First-principles data

We ran SevenNet-l3i5 (machine-learned potential) on NiCu$_{3}$Al (I4mm) and found that its softest optical mode frequency at q = 0 (negative if unstable) is 121.6 cm⁻¹.
When TiCo$_{2}$Sn (P4/mmm) (under biaxial strain of +0.5% in the (001) plane) is calculated with MACE-MPA-0 (machine-learned potential), the softest optical mode frequency at q = 0 (negative if unstable) is 126.4 cm⁻¹.
We ran HSE06 hybrid DFT on Ga$_{4}$AlInN$_{6}$ (Cmmm) (uniaxially strained by +0.8% along [001]) and found that its softest optical mode frequency at q = 0 (negative if unstable) is 81.67 cm⁻¹.
We ran MACE-MPA-0 (machine-learned potential) on Ti$_{6}$Ga$_{2}$O (Fm-3m) and found that its softest optical mode frequency at q = 0 (negative if unstable) is 100.1 cm⁻¹.